Computed values

G0W0 from r²SCAN gives C40 TaSi2 in P6422 a hot-electron lifetime at 2 eV (G0W0) of 16.4 fs, an electron inelastic mean free path λ at 2 eV in the G0W0 approximation of 5.4 nm, an electron inelastic mean free path λ at 5 eV in the G0W0 approximation of 1.3 nm, a G0W0 hole lifetime at 2 eV of 14.2 fs and a hot-hole inelastic mean free path λ$_h$ at 2 eV from one-shot GW of 4.5 nm.
r²SCAN predicts that Cu$_2$ZrSe$_2$S in C2/m has a D$_{calc}$ of 5.50 g/cm^3, a formation energy ΔE$_{cp}$ relative to the most competing phases of -5 meV per atom and an atomization energy per atom of 4.52 eV per atom.
r²SCAN gives TiOSe in P2$_1$3 a lattice contribution to the thermal conductivity along a at 300 K (Boltzmann transport, r2SCAN functional) of 7.84 W/m-K, a lattice thermal conductivity along the b axis at 300 K (BTE, r2SCAN) of 7.84 W/m-K, a lattice thermal conductivity κ$_L$ in the c direction at 300 K from the phonon BTE with the r2SCAN functional of 7.84 W/m-K, a phonon mean free path at which the normalized cumulative κ$_L$ reaches 0.5 (BTE with r2SCAN, T = 300 K) of 44.8 nm, an isotope-pure κ$_{ph}$ at T = 300 K, averaged over directions (BTE, r2SCAN) of 7.95 W/m-K and a Γ$_{4ph}$/Γ$_{total}$ of heat-carrying phonons at 300 K (r2SCAN, BTE) of 2.7 %.
r²SCAN gives a (10$\bar{1}$0)-oriented stillwellite-type BaBAsO$_5$ surface a valence band maximum below the vacuum level of 7.01 eV.
r²SCAN's bands fitted to HSE06's (with spin-orbit coupling) predicts that Cu2CdSiSe4 in Pmn21 has an energy gap E$_g$ of the band structure used, at the HSE06+SOC level of 1.53 eV.
DD-RSH-CAM with spin-orbit coupling predicts that Mg$_5$(AsO$_4$)$_3$F in P6$_3$/m has a calculated energy by which the lowest direct gap exceeds the band gap with the DD-RSH-CAM functional of 0.12 eV.
r²SCAN+U predicts that Li$_4$Ni$_3$Ti$_5$O$_{16}$ in P2$_1$ has a mean atomic volume of 10.2 Å^3/atom.
r²SCAN+U gives Cu5V2O10 in P-1 a magnetic moment per atom of 0.00 μB per atom.
r²SCAN predicts that the (011) surface of SrLa4Al4TiO15 in Pmma has a surface formation energy of 1.51 J m⁻².
r²SCAN gives ThNiGe$_3$ in P2/m a D$_{calc}$ of 8.92 g/cm^3, a formation energy ΔE$_{cp}$ relative to the most competing phases of 25 meV per atom, an atomization energy per atom of 5.01 eV per atom and a DOS(E$_F$) of 0.31 per eV per atom.
r²SCAN+rVV10 gives a (11$\bar{2}$0)-oriented Y$_2$Ge surface in P$\bar{6}$2m a surface formation energy of 1.30 J m⁻².
r²SCAN+rVV10 gives a (101)-oriented NiRhGe surface in Pnma (spin polarisation off) a surface formation energy of 2.24 J m⁻².
r²SCAN predicts that delta-AuSn has a root mean square Fermi velocity of 12.14 10⁵ m/s, an intraband plasma frequency for a-axis polarisation of 7.65 eV, an unscreened plasma frequency along b of 7.65 eV and a plasma energy along the c direction of 6.72 eV.
r²SCAN+U predicts that forsterite (Mg2SiO4) in Pnma has a magnetic moment per atom of 0.00 μB per atom.
r²SCAN+rVV10 gives Ba$_2$Mn$_2$Sb$_2$O in P6$_3$/mmc an E$_f$ of -1.40 eV per atom.
HSE predicts that Sr$_2$H$_2$Te in P$\bar{3}$m1 has a calculated band gap of 2.31 eV.
r²SCAN predicts that La$_3$CdO in Pm$\bar{3}$m has a bulk elastic modulus of 65 GPa.
r²SCAN with independent particles and HSE06's gap gives Au2(SeO3)2(SeO4) in Cmc21 a reciprocal dispersive power of 18.9, a polarization anisotropy of the absorption onset of 0.30 eV, a high-frequency dielectric constant ε$_∞$ in the independent-particle approximation of 4.08, a theoretical maximum solar cell efficiency for a film 500 nm thick of 2.4 % and an α(589 nm) of 0.00 per μm.
perturbation theory (r²SCAN) gives chalcopyrite AgInS$_2$ in I$\bar{4}$2d an electronic dielectric constant supplied to AMSET of 6.6.
r²SCAN predicts that Sr$_5$Sn$_3$ in P6$_3$/mcm (wavelength: 633, thickness: 10) has a color coordinate b* of 5, a C*$_{ab}$ of 7, a solar-weighted absorptance of a planar surface of 58 %, a daylight transmittance at a film thickness of 10 nm of 34 %, a width of the hyperbolic energy window of 0.00 eV and a difference in %R between polarizations (λ = 633 nm) of 4 points.
AMSET without the carriers' screening of phonons (r²SCAN's bands fitted to HSE06's, with spin-orbit coupling) predicts that CdIn$_2$Se$_4$ in I$\bar{4}$2m has a μ$_h$ (AMSET, 600 K) of 11 cm²/(V s), a p-type PF_max (AMSET, 600 K) of 8.5 μW/(cm K²), an AMSET thermopower at 600 K for 10¹⁹ cm⁻³ hole doping of 399 μV K⁻¹, a p-type zT_max at 600 K for an assumed κ$_{lat}$ of 0.36, an AMSET-calculated p-type mobility at 600 K along the axis with the second-highest mobility of 12 cm²/(V s) and an intrinsic hole–polar-phonon scattering rate at 600 K of 186.5 per ps.
HSE predicts that LuGaN$_2$ in Pna2$_1$ has a calculated minimum vertical gap between the valence and conduction bands of 3.62 eV, a D$_{calc}$ of 8.20 g/cm^3 and a formation energy ΔE$_{cp}$ relative to the most competing phases of 180 meV per atom.
r²SCAN gives ZrNb$_2$C$_2$ in Immm a ρ(300 K) of 17.6 uOhm cm.
r²SCAN predicts that a (110)-oriented AuCu3-type YTl$_3$ surface has a surface formation energy of 0.67 J m⁻².